| formula | system | functional | length of the new B-Si bond in the product [Å] | length of the new C-Si bond in the product [Å] |
|---|---|---|---|---|
| clean Si(001)-2×1 | reaction B(CH3)3(g) → B(CH3)2* + CH3* (dissociative adsorption; the two halves go to the two atoms of one dimer) at whichever two nearby dimer atoms give the lowest path (bare Si and bare Si), 2.36 nm² cell | r²SCAN+rVV10 | 2.03 | 1.89 |